DFT results

## GaCr$_{14}$Te$_{28}$ (space group P$\bar{3}$, No. 147)
r2SCAN+rVV10 results
remark: the magnetic order is undecided
maximum magnetic moment on an individual atom: 3.09 Bohr magnetons
magnetisation μ$_{0M}$: 0.00 T
magnitude of the spin polarization at the Fermi level: 0.00 %
FM stabilisation energy against the most favourable competing order: -2 meV per magnetic atom

## Ti$_{3}$Cu$_{2}$O (space group P4$_{1}$32, No. 213)
DFT-r2SCAN results
remark: the magnetic order is undecided
maximum magnetic moment on an individual atom: 0.43 Bohr magnetons
magnetisation μ$_{0M}$: 0.00 T
magnitude of the spin polarization at the Fermi level: 0.00 %
FM stabilisation energy against the most favourable competing order: -4 meV per magnetic atom

## FePt4Ga2 (space group Ibam)
DFT-r2SCAN results
maximum magnetic moment on an individual atom: 3.27 Bohr magnetons
magnetisation μ$_{0M}$: 0.00 T
magnitude of the spin polarization at the Fermi level: 0.00 %
FM stabilisation energy against the most favourable competing order: -28.9 meV per magnetic atom

## TaV13S26 (space group P-3)
DFT-r2SCAN results
remark: the magnetic order is undecided
maximum magnetic moment on an individual atom: 1.40 Bohr magnetons
magnetisation μ$_{0M}$: 0.27 T
magnitude of the spin polarization at the Fermi level: 84 %
FM stabilisation energy against the most favourable competing order: 2 meV per magnetic atom

## Mn$_{2}$Fe$_{3}$Sb$_{4}$ (space group P4$_{2}$/m, No. 84)
DFT-r2SCAN results
maximum magnetic moment on an individual atom: 3.49 Bohr magnetons
magnetisation μ$_{0M}$: 0.95 T
magnitude of the spin polarization at the Fermi level: 42 %
FM stabilisation energy against the most favourable competing order: 57.7 meV per magnetic atom

## Li$_{3}$AlVS$_{4}$ (space group P2$_{1}$/m, No. 11)
r2SCAN+rVV10 results
maximum magnetic moment on an individual atom: 2.44 Bohr magnetons
magnetisation μ$_{0M}$: 0.00 T
FM stabilisation energy against the most favourable competing order: -26 meV per magnetic atom

## Sr2Ca2Ru2O9 (space group P321)
DFT-HSE06 results
maximum magnetic moment on an individual atom: 1.47 Bohr magnetons
magnetisation μ$_{0M}$: 0.00 T
FM stabilisation energy against the most favourable competing order: -12 meV per magnetic atom

## MnTi2O6 (space group P21/c)
DFT-r2SCAN results
maximum magnetic moment on an individual atom: 2.43 Bohr magnetons
magnetisation μ$_{0M}$: 0.00 T
FM stabilisation energy against the most favourable competing order: -13 meV per magnetic atom